Task: estimate the SevenNet-l3i5 (machine-learned potential) result for CuSe (F-43m).
Answer: formation energy from the elements -0.14 eV atom⁻¹
Experiment gives CuSe (α, P63/mmc) a formation enthalpy of -39.5 kJ/mol, or -0.205 eV/atom (298.15 K, direct synthesis calorimetry).

Task: estimate the DFT-r2SCAN result for cubic KCdF3.
Answer: effective mass of electrons 0.47 m0

Q: What does DFT-PBE give for orthorhombic Ta5NbC6 (No. 47) (+1.5% isotropic strain within the (001) plane)?
A: The average DOS within approximately ±0.4 eV of the Fermi level is 0.327 states/eV per atom, the E_strained − E_unstrained is 10.41 meV atom⁻¹ and the average in-plane stress (tensile positive) is 9.665 GPa.

Task: estimate the DFT-PBE result for cubic Cs2PbF6 (No. 225) (remark: without LO-TO splitting).
Answer: maximum zone-center phonon frequency (no LO-TO splitting) 466 cm^-1